Ru thermal ALD on the Ru(10-15) surface with sequential Ru(cymene)(chd), O2 and H2 pulses, doses: 10 Pa for 2 s then 100 Pa for 10 s then 100 Pa for 10 s, with 5 s purges, chd: 1,3-cyclohexadiene, cymene: p-cymene
functional: a mean-field microkinetic model on optB88-vdW//rev-vdW-DF2 (worse than guessing on published processes)
remark: this model missed its lab check; every site acts as a step edge in the model; the precursor already loosens a ligand as it lands; the model has no sink for the precursor's carbon, so any that stays limits growth; self-limited growth; growth that counts as self-limited may still rise with the dose
net Ru growth per cycle (400 °C): 3.5 atoms/nm²